DFT results

HISS predicts that an O vacancy close to the o-Hf0.5Zr0.5O2(100)/a-SiO2 heterointerface (5.7 Å into the orthorhombic Hf0.5Zr0.5O2 from interface 2, at a site bonded to 2 Hf + 1 Zr) (remark: one site in one model; a metastable level in HSE06; the defect moves or rebonds away from this site; a nearby site is lower; a lower state of another sort isn't counted; the same calculation in HSE06 missed its lab check) has a (+2/+1) charge transition level above the VBM of orthorhombic Hf0.5Zr0.5O2 of 5.89 eV.